Calculated properties

compound  symmetry  system  method  remark  result  experiment
OH-terminated 4H-SiC(0001), one OH per outermost Si atom  -  ordered monolayer of the silanetriol C10H7F17O3Si (O-H* + R-Si(OH)3 → O-Si(OH)2R* + H2O, R = 1H,1H,2H,2H-perfluorodecyl), coverage 3.49 molecules nm⁻², 2 per surface cell  BEEF-vdW on rev-vdW-DF2 geometries  this kind of calculation missed its lab check; on the hexagonally stacked one of this polytype's two terraces; such changes were mostly too negative; the silanes aren't cross-linked; the uncoated slab has two close forms, which differ in work function  ΔWF upon coating (vacuum-level offset, band bending not included) 0.94 eV  -
Si–C bond cleavage in the low-k organosilicate cluster model Si(OH)F2–CH3 by two HF molecules in aqueous solution  -  associative reaction path, 1 M etchant as a preformed complex, 3 added explicit waters  ωB97M-V/C-PCM//B3LYP-D4  this method missed its lab check; B3LYP-D4 and ωB97M-V disagree, so the saddle may be misplaced  free energy of activation ΔG_act (25 °C, max. rise from reactants or any prior minimum) 158.0 kJ/mol; log10 of the reaction rate per bond in 1/s from the Eyring equation at 25 °C with the preassociated etchant complex at 1 M -14.9  -
gaseous GeCl3(OSiMe3)  -  name: trichloro(trimethylsiloxy)germane  binary-encounter-Bethe (BEB) theory on G0W0 levels//ωB97X-D3(BJ)  not checked against measurements  12 eV total electron ionisation (EI) cross-section 0.208 Å²; 15 eV total electron ionisation (EI) cross-section 2.80 Å²; 20 eV total electron ionisation (EI) cross-section 9.32 Å²; 30 eV total electron ionisation (EI) cross-section 18.3 Å²; 50 eV total electron ionisation (EI) cross-section 25.5 Å²; 70 eV total electron ionisation (EI) cross-section 26.8 Å²  -
a-HfO2/a-In3GaZn2O8 stack  -  added O atom (bonded to 3 Hf at 2.13 to 2.23 Å; 2.8 Å into the amorphous HfO2 from the interface) at interstitial O (charge 0; 2.8 Å into the amorphous HfO2 from the interface) in a stack  r2SCAN ΔSCF on HSE06 geometries  atoms' shifts narrowly missed their lab check; one small model of the interface; includes a wider rearrangement of the stack; atoms move off their sites  O 1s XPS peak shift toward higher binding energy from the average position inside the amorphous HfO2 before the defect is introduced -0.15 eV  -
ordered Hf0.5Zr0.5O2  Pc  Al_{Zr}-Al_{Hf} associate, polar orthorhombic phase, Hf and Zr in alternate (001) planes, charge -1, spin 1/2, about C1 symmetry, nucleus: Al with 6 O at 1.85 to 1.99 Å, part of the defect, 1.99 Å from the atom with the most spin  PBEsol on HSE06 geometries  this charge is never the stable one  quadrupole coupling constant CQ(²⁷Al) -5.04 MHz; Voronoi atomic spin population ρ -0.007 electrons  -
amorphous In-Zn oxide (In:Zn = 1:3)  -  O atom (bonded to 4 Zn; 2.48 Å from the defect) at two interstitial H from a split H2 (charge 0; as one H on metal and a hydroxyl; the metals nearest to either H are Zn at 1.6 Å, Zn at 2.3 Å, Zn at 2.4 Å, Zn at 2.4 Å and Zn at 2.6 Å)  r2SCAN  such values missed their lab check; a learned potential made the glass  ¹⁷O quadrupole coupling constant (C_Q) -1.08 MHz; quadrupole asymmetry parameter η 0.61  -
chlorinated m-HfO2(-111) with 2.3 terminal Cl per nm² plus 6.9 bridging Cl per nm²  -  C atom (bonded to H and 2 O) of intact adsorbed HCOOH, areal coverage of 0.76 per square nanometer  r2SCAN on r2SCAN+rVV10 geometries  less sure, as electrons probably drifted into a level that the hole pulls down  Q_Bader of C (final state, incl. core-hole charge) 0.54 e; adsorbate Bader electron gain in the core-hole state (overstates charge transfer) 0.34  -
alpha-quartz silica  -  Hf_{Si}-F_{O} associate, total spin moment of 0 μB in the +1 charge state and 1 μB in the 0 charge state, with a metastable structure in the +1 charge state  HISS  it has rearranged away from the named sites; one charge is never the lowest (negative U); such values missed their lab check  E(q = +1, Req of q = 0) − E(q = +1, Req of q = +1) 4.08 eV; E(q = 0, Req of q = +1) − E(q = 0, Req of q = 0) 2.31 eV  -
cobalt(10-12) surface  P63/mmc  non-reconstructed, misoriented from (10-11), terraces capped by a narrowly spaced plane pair, second most energetically favorable edge termination at the PBEsol level, its lowest-coordination site being Co with 7 nearest neighbors  LDA on rescaled PBEsol geometries  not checked against measurements  E_vac − EF 4.93 eV  Co (phase not stated): work function 5 eV (typical literature value)
bare Al(111)  -  band of the Al-Si stretch of Si bonded to Al and three C (mixed with the motion of the slab's own bonds; one mode per cell) at the reacting site after the step SiMe3(NMe2) → SiMe3* + NMe2*, 1.1 nm² cell  rev-vdW-DF2  not checked against measurements; the product may have lower forms  integrated IR absorption intensity per cell, polarised along the surface normal 3.8 km/mol  -
reaction Ni(Me-amd)2(g) + 7 CH3CH(CH3)OH(g) → Ni(s) + 7 CH3C(CH3)O(g) + 2 N2(g) + 8 CH4(g)  -  Me-amd: N,N'-dimethylacetamidinate  ωB97M-V with measured sublimation enthalpies  this method missed its lab check  ΔH(298 K) of reaction -3.59 eV  -
single Br atom on free-standing graphene, V6 pore, 6 rim C–H terminations (one H per rim atom)  -  landing-site geometry  r2SCAN+rVV10  within the noise  ω_max of the guest (harmonic, fixed sheet) 78 cm-1; harmonic frequency of the adsorbate's 2nd highest mode (frozen substrate) 66 cm-1; 3rd highest harmonic wavenumber of the guest with the sheet frozen 60 cm-1  -
HfF4(100) surface  -  reaction Hf(acnac)2* + F* + Hacnac(g) → Hf(acnac)3* + HF(g) (acnac = 4-iminopent-2-en-2-olate) at a top Hf atom (originally bonded to 6 F), in-plane supercell area: 1.52 nm2  r2SCAN+rVV10  not checked against measurements; a state may be metastable  energy change on ligand uptake 1.14 eV  -
reaction Al(Me-amd)(C2H5)* → Al(Me-amd)* + C2H5* on Al-terminated NiAl(100)  -  Me-amd: N,N'-dimethylacetamidinate  harmonic transition-state theory on rev-vdW-DF2  this method missed its lab check on barriers; the barrier may be too low, as DFT didn't follow the whole path  200 °C forward rate constant, log10(k/s⁻¹) 1.2; 300 °C forward rate constant, log10(k/s⁻¹) 3.1; 400 °C forward rate constant, log10(k/s⁻¹) 4.4; log10 of the reverse rate coefficient in s⁻¹ per surface site at 300 °C, for unit coverages of the reacting species 3.0  -
*CH3CH(CH3)OH → *CH3CH(CH3)O + *H on CO*-precovered Mo(110), 10.7 CO* nm⁻²  -  periodic surface cell of 1.12 square nanometres  harmonic transition-state theory on RPBE//rev-vdW-DF2  may be too fast, as any rise to the separated fragments isn't counted  log10(sr) at 300 °C, with sr the reactive sticking coefficient without blocking by the layer -27.9  -
OH- and H-passivated Si(100)-2×1 with one of each per dimer, lined up on opposite sides of the dimer row  -  reaction O-H* + O-Sn(NMe2)3* → (O)2Sn(NMe2)2* + HNMe2 (later ligand exchange; following O-H* + Sn(NMe2)4 → O-Sn(NMe2)3* + HNMe2; the grafted Sn is bonded to one O of the surface), computational cell spanning 1.18 nm^2  transition-state theory on RPBE//r2SCAN+rVV10  r2SCAN+rVV10 missed its lab check on barriers; may be largely strain  log₁₀ k at 100 °C (barrier crossing, k in s⁻¹) 7.5; log₁₀ k at 200 °C (barrier crossing, k in s⁻¹) 8.5; log₁₀ k at 300 °C (barrier crossing, k in s⁻¹) 9.2; log₁₀ k at 400 °C (barrier crossing, k in s⁻¹) 9.7  -
a single Al adatom on Cu(100) under 3% of biaxial compression  -  -  r2SCAN+rVV10  not checked against measurements  hopping barrier along the easiest diffusion direction 0.527 eV; exchange diffusion barrier with a surface atom 0.864 eV  -
Ru2Al3  I4/mmm  vacancy-mediated Hf diffusion, Hf on an Ru site next to an Ru vacancy, the lowest-energy complex having Hf shifted to Al's site, μ limits set by elemental references or spontaneous vacancies, other phases excluded  RPBE on r2SCAN geometries  the same calculation in r2SCAN missed its lab check; an upper bound; diffusion in real samples may be far faster  activation energy of diffusion with equilibrium vacancies, Ru-rich 4.97 eV; activation energy of diffusion with equilibrium vacancies, Al-rich 3.28 eV  -
bare W(110)  -  F atom (bonded to W; F-W 1.87 Å) of intact adsorbed WF6, coverage 0.88 per nm²  r2SCAN on r2SCAN+rVV10 geometries  at best metastable, as a reacted form is lower; a charge-transfer final state, so the main line may lie higher  Q_Bader of F (final state, incl. core-hole charge) 0.03 e; adsorbate Bader electron gain in the core-hole state (overstates charge transfer) 0.82  -
free-standing (001) slab of polar orthorhombic (Pca21) ZrO2 with 2 cation layers  -  top and bottom surfaces each with 2 adsorbed H2O per 27 Å² cell, polar direction c  r2SCAN+rVV10  not checked against measurements; includes the effect of the field from its faces' net charge; it may have no barrier to the lower form; only metastable  surface excess stress per side of the slab, parallel to the 5.06 Å cell axis (negative if compressive) -1.42 N/m; excess stress per surface transverse to the 5.06 Å cell edge (positive values tensile) 1.26 N/m; excess shear stress per face along the 5.06 Å cell edge (absolute value) 0.05 N/m  -
single Al atom adsorbed on Ag(111) at a biaxial strain of −1.5%  -  -  RPBE  the same calculation in r2SCAN+rVV10 missed its lab check on metal adatoms  adatom adsorption energy, E_ads = E(slab+atom) − E(slab) − E(atom) -2.002 eV  -
solid Mo(C9H14N2)(CO)5 (C9H14N2 has SMILES C=CCN1[C-]=[N+](CC=C)CC1)  -  P21/c molecular solid, 4 f.u. in each primitive cell, hypothetical packing borrowed from the analogous tungsten compound  PBE0-D4//rev-vdW-DF2  the same calculation in rev-vdW-DF2 missed its lab check on differences between like compounds; melting and decomposition are ignored; this method overstates metal-organics' vapor pressures, on average over tenfold  decadic logarithm of the saturation pressure p_sat in Pa at 25 °C -0.5; decadic logarithm of the saturation pressure p_sat in Pa at 50 °C 1.0; decadic logarithm of the saturation pressure p_sat in Pa at 100 °C 3.4; decadic logarithm of the saturation pressure p_sat in Pa at 150 °C 5.2; sublimation temperature at 1 Torr vapor pressure 344 K  -
hafnium carbide  Fm-3m  vacancy-mediated Ru diffusion, substituting for C, as a complex with a vacant C site  RPBE on r2SCAN geometries  not checked against measurements  solute–vacancy binding enthalpy at 0 K (positive when the pair is bound) 0.53 eV  -
amorphous Al2O3 with a surface OH density of 7.2 nm⁻²  -  Si atom (bonded to 2 H and 2 N) of intact adsorbed SiH2(NEt2)2, areal coverage of 0.45 per square nanometer  r2SCAN ΔSCF on r2SCAN+rVV10 geometries  its lab check passed, but had no case like this; one small patch, and a learned potential made the glass; the surface is metastable, as it has a lower form  EB(Si 2p3/2) (adsorbate-free surface E_vac = 0, calibrated to one experimental line) 106.43 eV  -